Ga₂AlNAs₂ in #156, on the lattice of In2AlNAs2; DFT (r2SCAN); lowest Γ-point phonon frequency excluding acoustic modes (imaginary reported as negative): 36.04 1/cm
ZrRuNiGa in #216; DFT (r2SCAN); E_form: -0.53 eV atom⁻¹